First-principles data

Q: What does r2SCAN give for Mo5B2As [I4/mcm]?
A: The interband ε2 (0.5 eV) is 154, the interband ε2 (0.75 eV) is 85, the interband ε2 (1 eV) is 59, the interband ε2 (1.25 eV) is 48, the interband ε2 (1.5 eV) is 27 and the interband ε2 (2 eV) is 16.

Task: estimate the r2SCAN result for Eu2(CN2)F2 [P-3m1].
Answer: energy above hull 13 meV/atom, cohesive energy 5.62 eV/atom and density 5.48 g/cm³

Q: What does r2SCAN shifted to the HSE06 gap give for MgMo2O7 [P21]?
A: The refractive index at long wavelengths is 1.90, the electronic permittivity is 3.59, the refractive index at 589 nm is 1.94, the birefringence at long wavelengths is 0.043, the birefringence at 589 nm is 0.044 and the Abbe number is 27.

Q: What does r2SCAN+rVV10 give for C16H8Br2N2 [Cc]?
A: The mean Bader charge (C) is 0.12 e, the mean Bader charge (H) is 0.08 e, the mean Bader charge (N) is -1.26 e and the mean Bader charge (Br) is 0.01 e.